DFT results

We ran MS-B86bl on TlCoCl3 (P63/mmc) (spins parallel) and found that its computed band gap Eg is 0.0 eV.
We ran LDA on Al2B3Ga2P7 (R3m) and found that its computed band gap Eg is 0.5 eV.
When MnSe4Sn (P2/m) (spins 90° spiral) is calculated with LDA, the computed band gap Eg is 0.0 eV.
When Cu2Sb2Th (P-3m1) (+2.25% biaxial strain in the (0001) plane) is calculated with HSE06, the computed band gap Eg is 0.0 eV.